Computed values

HCl/m-WO3(001) (clean surface), intact molecule, surface coverage 0.92 nm^-2 by r2SCAN+rVV10 => shortest bond from adsorbate Cl to surface W 2.84 Å, shortest hydrogen bond (Cl-H···O, from the adsorbate's H to the acceptor) 1.63 Å, largest change in Cl-H bond length on adsorption 0.058 Å